Simulation summary

formula; space group; system; theory; remark; result; measured
Pb₂Ti₂P₃Cl₃; P6̄m2; -; r²SCAN; -; mean atomic volume 21 A^3/atom; -
WSeTe; P3m1; -; LDA; -; calculated band-gap energy 0.0 eV; -
Al₂B₂N₃Sb; R3m; -; LDA; doubtful: it includes the strain energy of another functional's geometry; E_form -0.9 eV/atom; -
Fe₂PtPd; I4/mmm; -; PET-OMat-S (machine-learned potential); without LO-TO splitting; top zone-centre optical mode 255 1/cm; -
CuVSSe; Pmm2; -0.5% biaxial strain in the (001) plane; PET-OMat-S (machine-learned potential); -; mean atomic volume 20 A^3/atom; -
WReS₄; -; nanosheet; r²SCAN; -; "lattice parameter a 3.187 angstrom; unit-cell edge length b 5.538 angstrom; average nearest-neighbor distance 2.390 angstrom; thickness excluding van der Waals radii 3.195 angstrom"; -
HfZr₃Mo₂N₆; P3̄m1; +0.5% biaxial strain in the (11-20) plane; PBEsol; -; strain along the (112̄0) plane normal -0.378 %; -
SrBaRhO₄; I4mm; -; r²SCAN; doubtful; net spin moment 0.2 μB/atom; -
As₄S₃Te₃; C2/m; -; LDA; doubtful: it includes the strain energy of another functional's geometry; E_form -0.1 eV/atom; -
MnZn; Pm3̄m; -; LDA; not the ground state; "DOS within ~0.2 eV of EF 0.585 states/eV per atom; mean carrier speed at the Fermi energy 2.497 10⁵ m/s; spin polarisation in the vicinity of the Fermi level -51.95 %; largest local spin magnetic moment μ_spin 2.758 Bohr magnetons"; Mn0.50Zn0.50 (alloy, β1, CsCl type, Pm-3m): ordered moment = 3.4 μB (for Mn, canted, total Mn moment, neutron diffraction)
FeCo₂Pt; P2/m; -; EAM (force field); -; "arithmetic mean of the Voigt and Reuss shear moduli 48.62 GPa; Hill-averaged Young's modulus 134.0 GPa; Hill-averaged Poisson ratio 0.378; longitudinal sound velocity vl (polycrystalline) 4.379 km s⁻¹; polycrystalline shear wave velocity 1.940 km s⁻¹; θD^el 285.9 K"; -
InAgOTe; P3m1; -; MACE-MPA-0 (machine-learned potential); doubtful: it relaxed to a cell whose proportions differ from the given one's by over 8%; lowest optical phonon frequency at Γ (imaginary shown as negative) 29.37 1/cm; -
Si₅GeN₈; Pm; -; PBE; doubtful; E_form -0.9 eV/atom; -
W₂S₃Se; Pmn2₁; -; r²SCAN+D3(BJ); -; mean atomic volume 19 A^3/atom; -
MnV₂O₆ (manganese metavanadate); C2/m; at 12 GPa; MACE-MPA-0 (machine-learned potential); -; mean atomic volume 11 A^3/atom; -
Y₆TaNbO₁₄; C2/m; -0.75% biaxial strain in the (010) plane; PBE; -; calculated band-gap energy 3.0 eV; -
zinc-blende SiGe; F-43m; -; Tersoff (force field); -; energy per atom referenced to the Pmma atomic arrangement 1.650 meV per atom; -
Sr₃IrMnO₇; I4mm; -; PBE+U; -; mean atomic volume 13 A^3/atom; -
Ba₂CaNb₃O₉; Cmmm; -; PBEsol; -; longest Ba bond length in the first coordination shell 2.927 angstrom; -
Co6GeSi5; Pmm2; -1.5% uniaxial strain along [001]; PBEsol; -; "DOS within ~0.4 eV of EF 0.696 states/eV per atom; spin polarisation in the vicinity of the Fermi level -5.85 %; largest local spin magnetic moment μ_spin 0.423 Bohr magnetons; strain energy Es 2.672 meV per atom; σ_uniaxial (tensile > 0) -5.208 GPa"; -
Ge₂BiSb₃Te₈; Pm; +4.5% shear strain between [100] and [010]; MACE-MPA-0 (machine-learned potential); -; "strain energy Es 2.739 meV per atom; shear stress τ 0.622 GPa"; -
RbNaLi2Cl6; P4/mmm; at 4.5 GPa; PBEsol; -; mean atomic volume 20 A^3/atom; -
Pb₄Sn₂S₄TeSe; Amm2; +0.5% biaxial strain in the (001) plane; PBE; -; "lattice parameter a 6.068 angstrom; unit-cell edge length b 6.073 angstrom; c lattice constant 19.35 angstrom; volumetric mass density 6.524 g/cm³; average nearest-neighbor distance 2.825 angstrom; smallest first-neighbour distance of selenium 3.013 angstrom"; -
PbSnSTe; R3m; -; MACE-MPA-0 (machine-learned potential); -; mean atomic volume 31 A^3/atom; -